Computed values

AlGaN2 in P-4m2, neutral Ga-site vacancy (V_Ga), 32-atom simulation cell, with respect to the elemental phases by PBEsol+D3 (remark: doubtful: it includes the strain energy of another functional's geometry) => ΔEf 7.3 eV
Al4Hf3C6 in R-3m, neutral O interstitial, 52-atom cell, from the pure elements by MACE-MPA-0 (machine-learned potential) => ΔEf -1.4 eV
CaCuP in P63/mmc, neutral Ca vacancy, 24-atom cell, from the pure elements by PBEsol => ΔEf 3.6 eV
Mg2Zn3O5 in R3m, neutral Mg interstitial (Mg_i), 30-atom simulation cell, with respect to the elemental phases by PET-OMat-S (machine-learned potential) => ΔEf 0.8 eV
Al2PAs in R3m, neutral As-site vacancy (V_As), +1.2% equibiaxial strain in (0001) ∥ cubic {111}, supercell size: 28 atoms, pure elemental reservoirs by r2SCAN+rVV10 (remark: doubtful: it includes the strain energy of another functional's geometry) => ΔEf 4.8 eV
HfZrS2Se2 in P-3m1, neutral S-site vacancy (V_S), 24-atom simulation cell, with respect to the elemental phases by r2SCAN+D3(BJ) => ΔEf 4.3 eV
In3NPAs in P3m1, neutral In vacancy (next to 1 As and 3 P), 36-atom cell, from the pure elements by PBE (remark: doubtful) => ΔEf 2.9 eV
CaMgSi in Pnma, neutral Mg-on-Si antisite defect (Mg_Si), 24-atom simulation cell, with respect to the elemental phases by PBE+D3 (remark: doubtful: it includes the strain energy of another functional's geometry) => ΔEf 2.3 eV
CaIrO3 in Cmcm, neutral O-site vacancy (V_O) (4-fold site), 30-atom simulation cell, with respect to the elemental phases by SCAN (remark: doubtful: it includes the strain energy of another functional's geometry) => ΔEf 4.3 eV
CoSbS in P213, neutral Sb-on-S antisite defect (Sb_S), 24-atom simulation cell, with respect to the elemental phases by PBEsol => ΔEf 2.1 eV
VNbC2 in R-3m, neutral Nb vacancy, 28-atom cell, from the pure elements by PET-OMAD-S (machine-learned potential) => ΔEf 4.5 eV
CaBe2Ge2 in P4/nmm, neutral Ge-site vacancy (V_Ge) (5-fold site), 30-atom simulation cell, with respect to the elemental phases by PBEsol => ΔEf 2.7 eV